formula  case  functional  remark  kinetic barrier from the starting point of the reaction pathway [eV]  effective barrier (largest energy rise from an earlier to a later state along the pathway, including desorption) [eV]
H/Si(111) at a coverage of one H on every top-layer Si atom  etch step (*Si)GeH3 + H(g) → *Si• + GeH4(g) (H• breaking the last Ge-Si back bond, from the Ge side), supercell cross-section 1.15 nm²  r²SCAN+rVV10  this method missed its lab check on barriers; no saddle was found; semilocal DFT tends to lower or remove radicals' barriers  0.00  0.18